Simulation summary

Q: What does HSE06 on r2SCAN geometries give for an O atom (neighbours In at 2.10 Å (which has 5 O), In at 2.14 Å (6 O), In at 2.15 Å (6 O); 2.76 Å from the defect) at an O vacancy holding one H (charge +1; as H on metal; the missing O was bonded to 2 In and 1 Ga; nearest metals Ga at 1.9 Å, In at 2.0 Å, In at 2.4 Å, Ga at 3.3 Å and Zn at 3.4 Å) in amorphous InGaZnO4 (cooled at 3 K/ps) (remark: such values missed their lab check; a learned potential made the glass)?
A: The NQCC C_Q for ¹⁷O is 3.94 MHz and the EFG tensor asymmetry is 0.48.

Task: estimate the LAK on r2SCAN geometries result for an O atom (bonded to 3 Ga; 3.54 Å from the defect) at interstitial H (charge -1; as a hydroxyl; nearest metals Ga at 2.6 Å, Ga at 2.6 Å, Ga at 2.7 Å, Ga at 2.8 Å and Ga at 2.8 Å) in non-crystalline In-Ga oxide of metal composition In:Ga = 1:5 (remark: such values missed their lab check; a learned potential made the glass; metals trap two of the electrons, and in HSE06 such forms are almost never as stable as charge +1; includes a lasting rearrangement of the glass).
Answer: NQCC C_Q for ¹⁷O 4.42 MHz